First-principles data

unsaturated Si bond with three Si back-bonds near the SiO2/Si0.75Ge0.25(001) interface, Si0.75Ge0.25 being strained to Si, 0.8 Å into the Si0.75Ge0.25 from interface 2, total charge +1, reaction: Si-F → bare Si + F in a nearby bond by r2SCAN (remark: one path at one site in one model; the products have a lower arrangement; not checked against measurements) -> E_fin relative to the neutral passivated site and a separate hole at the Si0.75Ge0.25 VBM 1.99 eV